Calculated properties

* BaSm2ZnO5 in Pnma: r2SCAN enthalpy of formation -3.10 eV atom⁻¹
* MgPd14Ag in Amm2: r2SCAN enthalpy of formation -0.11 eV atom⁻¹
* FePd3Sb8 in R-3: r2SCAN enthalpy of formation -0.21 eV atom⁻¹
* Sr2AlSi2 in C2/m: r2SCAN enthalpy of formation -0.42 eV atom⁻¹
* C16H16O7 in Fdd2: r2SCAN+rVV10 enthalpy of formation -0.31 eV atom⁻¹
* La2Ir4Ga3Sb in P-4m2: r2SCAN enthalpy of formation -0.80 eV atom⁻¹
* MgNbRuIn in F-43m: r2SCAN enthalpy of formation -0.18 eV atom⁻¹
* BaY4Te6 in Cmcm: r2SCAN+rVV10 enthalpy of formation -1.73 eV atom⁻¹